Formula; Symmetry; System; Functional; Remark; Surface energy [J/m2]
B33 ZrNi; Cmcm; (010) surface, 10.0 Å film; DFT (LDA); doubtful: it includes the strain energy of another functional's geometry; 1.86